First-principles data

formula; symmetry; theory; result
TaIrSn; F-43m; PET-OMAD-S (machine-learned potential); "Voigt–Reuss–Hill shear modulus 62.42 GPa; Young's modulus E in the Hill approximation 169.6 GPa; elastic constant C11 275.7 GPa; elastic constant C12 161.2 GPa; elastic constant C44 66.10 GPa; Poisson's ratio (Voigt–Reuss–Hill average) 0.358"
B4NP2As; Pm; GFN1-xTB (tight binding); "Voigt–Reuss–Hill shear modulus 103.7 GPa; Young's modulus E in the Hill approximation 262.6 GPa; Poisson's ratio (Voigt–Reuss–Hill average) 0.266; empirically predicted hardness H_V 15.66 GPa; longitudinal wave velocity of the polycrystalline aggregate 9.273 km/s; transverse sound velocity v_t of the polycrystalline aggregate 5.237 km/s"
NbPtGa; F-43m; DFT (LDA); "Voigt–Reuss–Hill shear modulus 74.66 GPa; Young's modulus E in the Hill approximation 198.5 GPa; elastic constant C11 263.0 GPa; elastic constant C12 159.3 GPa; elastic constant C44 95.31 GPa"
LaGa3; Pmmn; PET-OMAD-S (machine-learned potential); "Voigt–Reuss–Hill shear modulus 40.10 GPa; Young's modulus E in the Hill approximation 101.9 GPa; Poisson's ratio (Voigt–Reuss–Hill average) 0.271; longitudinal wave velocity of the polycrystalline aggregate 4.261 km/s; transverse sound velocity v_t of the polycrystalline aggregate 2.389 km/s; elastic Debye temperature θ_D 288.9 K"
Cu4InLi; F-43m; PET-OMAD-S (machine-learned potential); "Voigt–Reuss–Hill shear modulus 37.60 GPa; Young's modulus E in the Hill approximation 99.97 GPa; elastic constant C11 135.2 GPa; elastic constant C12 78.95 GPa; elastic constant C44 45.68 GPa; Poisson's ratio (Voigt–Reuss–Hill average) 0.329"
InAsO4; I41/a; DFT (LDA); "Voigt–Reuss–Hill shear modulus 59.03 GPa; Young's modulus E in the Hill approximation 159.3 GPa; elastic constant C11 323.9 GPa; elastic constant C12 154.6 GPa; elastic constant C13 125.5 GPa"
MgMnSr2O2Se2; Cm; DFT (PBEsol); "Voigt–Reuss–Hill shear modulus 27.24 GPa; Young's modulus E in the Hill approximation 70.78 GPa; highest zone-center phonon frequency of the computed cell 631.8 cm-1; largest atomic spin magnetic moment 3.578 μB; Poisson's ratio (Voigt–Reuss–Hill average) 0.299; longitudinal wave velocity of the polycrystalline aggregate 4.629 km/s"
ZrPd2In; P63/mmc; PET-OMAD-S (machine-learned potential); "Voigt–Reuss–Hill shear modulus 41.41 GPa; Young's modulus E in the Hill approximation 113.1 GPa; elastic constant C11 209.8 GPa; elastic constant C12 119.0 GPa; elastic constant C13 95.89 GPa; elastic constant C33 224.5 GPa"